Calculated properties

| compound | symmetry | theory | result | experimental value |
|---|---|---|---|---|
| ordered In₀.₅Ga₀.₂₅Al₀.₂₅P | Cm | GGA-PBEsol | lattice constant a 13.26 Å; lattice constant b 3.997 Å; lattice constant c 6.947 Å; density 4.122 g/cm³; mean distance to the nearest neighbour 2.405 Å; β of the conventional cell 99.91 ° | - |
| SnSb | Pmna | GGA-PBEsol | lattice constant a 6.002 Å; lattice constant b 11.76 Å; lattice constant c 3.131 Å; density 7.230 g/cm³; mean distance to the nearest neighbour 3.060 Å; shortest distance from Sn to its first shell of neighbours 3.039 Å | SnSb (phase not stated): density = 6.94 g/cm³ |
| MgZnO2 | R3m | r²SCAN | lattice constant a 3.225 Å; lattice constant c 31.50 Å; density 4.272 g/cm³; mean distance to the nearest neighbour 1.969 Å | - |
| cubic TiBaO$_3$ | - | GGA-PBEsol | lattice constant a 3.973 Å; density 6.176 g/cm³; mean distance to the nearest neighbour 2.151 Å | a = 4 Å (cubic perovskite), density = 6.02 g/cm³ (cubic) |